At the DFT (r2SCAN) level, Ag3Zn6Ga2 (C2/m) shows a mean Bader basin volume (Ag) of 17.2 Å³, a mean Bader basin volume (Zn) of 15.1 Å³ and a mean Bader basin volume (Ga) of 18.8 Å³.
According to DFT (r2SCAN), Y3RhSn3Ge2 (P-62m) has a mean Bader basin volume (Y) of 16.8 Å³, a mean Bader basin volume (Rh) of 21.7 Å³, a mean Bader basin volume (Sn) of 25.3 Å³ and a mean Bader basin volume (Ge) of 27.7 Å³.
At the r2SCAN+rVV10 level, CsLaCd2Cl8 (P-1) shows a mean Bader basin volume (Cs) of 38.9 Å³, a mean Bader basin volume (La) of 20.9 Å³, a mean Bader basin volume (Cd) of 18.1 Å³ and a mean Bader basin volume (Cl) of 33.0 Å³.
At the r2SCAN+rVV10 level, C24H40CoN2Si2 (P-1) shows a mean Bader basin volume (N) of 10.5 Å³, a mean Bader basin volume (H) of 7.1 Å³, a mean Bader basin volume (Co) of 10.9 Å³, a mean Bader basin volume (Si) of 4.5 Å³ and a mean Bader basin volume (C) of 11.5 Å³.
At the DFT (r2SCAN) level, ordered K0.5Na0.5F (R-3m) shows a mean Bader basin volume (K) of 18.1 Å³, a mean Bader basin volume (Na) of 8.4 Å³ and a mean Bader basin volume (F) of 17.2 Å³.
At the r2SCAN+rVV10 level, C12H12Cl2CoN2 (P-1) shows a mean Bader basin volume (N) of 13.6 Å³, a mean Bader basin volume (H) of 6.5 Å³, a mean Bader basin volume (Co) of 12.2 Å³, a mean Bader basin volume (C) of 10.3 Å³ and a mean Bader basin volume (Cl) of 32.9 Å³.
According to DFT (r2SCAN), Sr5Ta5O17 (Pnnm) has a mean Bader basin volume (Sr) of 16.6 Å³, a mean Bader basin volume (Ta) of 9.3 Å³ and a mean Bader basin volume (O) of 14.3 Å³.
At the DFT (r2SCAN) level, CaSc4Rh5 (P4/mmm) shows a mean Bader basin volume (Ca) of 12.7 Å³, a mean Bader basin volume (Sc) of 10.1 Å³ and a mean Bader basin volume (Rh) of 23.7 Å³.
According to r2SCAN+U, Na3Fe(SO4)3 (R-3) has a mean Bader basin volume (Na) of 9.1 Å³, a mean Bader basin volume (Fe) of 7.5 Å³, a mean Bader basin volume (S) of 3.5 Å³ and a mean Bader basin volume (O) of 15.9 Å³.
According to DFT (r2SCAN), CrFeB (Ima2) has a mean Bader basin volume (Cr) of 9.1 Å³, a mean Bader basin volume (Fe) of 10.1 Å³ and a mean Bader basin volume (B) of 8.3 Å³.
According to DFT (r2SCAN), La2Pd12P7 (P-3) has a mean Bader basin volume (La) of 20.1 Å³, a mean Bader basin volume (Pd) of 16.0 Å³ and a mean Bader basin volume (P) of 15.1 Å³.
According to DFT (r2SCAN), La3Rh7Ge2 (R-3m) has a mean Bader basin volume (La) of 20.4 Å³, a mean Bader basin volume (Rh) of 18.6 Å³ and a mean Bader basin volume (Ge) of 13.5 Å³.
At the r2SCAN+rVV10 level, CsKGeS3 (C2/m) shows a mean Bader basin volume (Cs) of 38.1 Å³, a mean Bader basin volume (K) of 22.3 Å³, a mean Bader basin volume (Ge) of 13.3 Å³ and a mean Bader basin volume (S) of 35.9 Å³.
At the DFT (r2SCAN) level, Cu3Au4Ga (Cmmm) shows a mean Bader basin volume (Cu) of 11.2 Å³, a mean Bader basin volume (Au) of 19.4 Å³ and a mean Bader basin volume (Ga) of 15.6 Å³.
At the DFT (r2SCAN) level, Mg2PdIn5 (Cmcm) shows a mean Bader basin volume (Mg) of 7.3 Å³, a mean Bader basin volume (Pd) of 28.3 Å³ and a mean Bader basin volume (In) of 27.2 Å³.
At the DFT (r2SCAN) level, Mo3S4 (P-1) shows a mean Bader basin volume (Mo) of 13.1 Å³ and a mean Bader basin volume (S) of 18.7 Å³.